Task: estimate the HSE06 result for the (010) surface of Sc6NiGa5 (Cmmm) (13.9 Å film) (remark: doubtful: the result may have an error that comes from the set-up or the analysis).
Answer: work function 3.88 eV

Q: What does r2SCAN+SOC give for a (001)-oriented La3GeS2 surface (Immm) (d_slab = 18.8 Å)?
A: The work function is 2.08 eV.

Task: estimate the vdW-DF2 result for a (110)-oriented Sc3CoIn2 surface (P4/mmm) (d_slab = 6.7 Å).
Answer: work function 3.58 eV

Q: What does PBEsol give for a (10-10)-oriented film of Sr2Ag6Sn (ca. 10 Å thick, in the ordered crystal's own setting, outermost Ag sites occupied by Cu)?
A: The work function is 2.97 eV.

Task: estimate the r2SCAN+rVV10 result for a two-dimensional (2D) nanosheet of Cu2Bi2O2SSe (P4mm) (layer count 2) (remark: doubtful).
Answer: work function 6.29 eV

Task: estimate the r2SCAN result for the (010) surface of Ca2GaSi (Amm2) (6.6 Å film).
Answer: work function 3.49 eV

Task: estimate the PBEsol result for a (10-10)-oriented RuAl6Si2 surface (P-62m) (d_slab = 11.7 Å) (remark: doubtful).
Answer: work function 3.82 eV

Task: estimate the HSE06 result for a (010)-oriented CoAl2Si2 surface (C2/m) (d_slab = 3.7 Å).
Answer: work function 4.64 eV

Q: What does MS1 give for a (11-20)-oriented ZrAuCu surface (P-6m2) (d_slab = 13.4 Å)?
A: The work function is 4.25 eV.

Q: What does vdW-DF3-opt1 give for a (100)-oriented SrAuZn3 surface (I4mm) (d_slab = 4.3 Å)?
A: The work function is 3.37 eV.

Task: estimate the HSE06 result for a (101)-oriented CuGa2Te4 surface (I-42m) (d_slab = 10.3 Å).
Answer: work function 5.52 eV

Q: What does LDA give for a (100)-oriented MgCu2Zn4 surface (I4/mmm) (d_slab = 9.5 Å) (remark: doubtful)?
A: The work function is 3.84 eV.

Q: What does PBEsol give for a (010)-oriented CeCoC2 surface (Cc) (d_slab = 10.4 Å)?
A: The work function is 3.12 eV.

Task: estimate the HSE06 result for a (010)-oriented NiAu5Cu6 surface (Cmmm) (d_slab = 5.8 Å) (remark: doubtful).
Answer: work function 4.68 eV

Q: What does r2SCAN+D3(BJ) give for a (100)-oriented Be4B surface (P4/nmm) (d_slab = 10.0 Å)?
A: The work function is 4.84 eV.

Q: What does PBEsol give for a (110)-oriented MgSc2Zn surface (P4/mmm) (d_slab = 9.4 Å)?
A: The work function is 3.58 eV.